Ni$_{13}$Pd$_3$ (space group P$\bar{6}$m2) (at 5 GPa) was studied in r²SCAN, where its electronic DOS in a window of about ±0.4 eV centered on the Fermi energy equals 1.150 states/eV per atom, its spin polarization near the Fermi level equals -75.59 % and its largest local magnetic moment (spin contribution) equals 0.853 Bohr magnetons.
Within GGA-PBEsol, In$_4$Bi$_3$Ni$_5$ (space group P3m1) is found to have an electronic DOS in a window of about ±0.4 eV centered on the Fermi energy of 0.657 states/eV per atom.
WSn4S8Se2 (space group P3m1) was studied in rev-vdW-DF2, where its electronic DOS in a window of about ±0.4 eV centered on the Fermi energy equals 0.183 states/eV per atom.
Mg2Si (space group Pnma) (+0.8% uniaxial strain along [001]) was studied in HSE, where its electronic DOS in a window of about ±0.4 eV centered on the Fermi energy equals 0.133 states/eV per atom.
Mo3WTi2C6 (space group P-3m1) was studied in GGA-PBEsol, where its electronic DOS in a window of about ±0.4 eV centered on the Fermi energy equals 0.449 states/eV per atom, its Voigt–Reuss–Hill shear modulus equals 173.9 GPa, its modulus of elasticity (Hill average) equals 444.4 GPa, its C$_{11}$ equals 558.4 GPa, its C$_{12}$ equals 174.4 GPa and its C$_{13}$ equals 257.8 GPa.
Within DFT-LDA, WTiV$_2$S$_8$ (space group Pmm2) is found to have an electronic DOS in a window of about ±0.4 eV centered on the Fermi energy of 0.534 states/eV per atom, a spin polarization near the Fermi level of 11.09 % and a largest local magnetic moment (spin contribution) of 0.781 Bohr magnetons.
Sn$_8$PdAgNi$_4$ (space group C2/m) (-2% biaxial strain in the (001) plane) was studied in HISS, where its electronic DOS in a window of about ±0.4 eV centered on the Fermi energy equals 0.244 states/eV per atom, its E(ε) − E(0) equals 9.314 meV atom⁻¹ and its average in-plane normal stress (+ tensile, − compressive) equals -3.926 GPa.
Within AM05, CrCs$_2$ClBr$_5$ (space group I4mm) (spins alternating (110) planes) is found to have an electronic DOS in a window of about ±0.4 eV centered on the Fermi energy of 0.979 states/eV per atom and a largest local magnetic moment (spin contribution) of 2.238 Bohr magnetons.